{"formula": "hafnium dioxide", "sg": "#29", "case": "W(Hf) center, charge -2, spin 1, about C1 symmetry, nucleus: Hf with 7 O at 2.05 to 2.24 Å, 3.39 Å from the atom with the most spin", "xc": "DD-PBE0 on HSE06 geometries", "remark": "this charge is never the stable one; the electron may be partly the host's own", "net spin on the atom (in its Voronoi cell) [electrons]": 0.006}
{"formula": "4H-carborundum", "sg": "#186", "case": "(B(C) + Be(Si)) complex, 4H polytype, charge -2, spin 1/2, on the hexagonal site of Si and the quasi-cubic site of C, about Cs symmetry, nucleus: Si with 3 C at 1.89 to 1.91 Å and 1 B at 1.91 Å, 1.91 Å from the atom with the most spin, mean of 2 alike", "xc": "PBEsol on HSE06 geometries", "net spin on the atom (in its Voronoi cell) [electrons]": 0.022}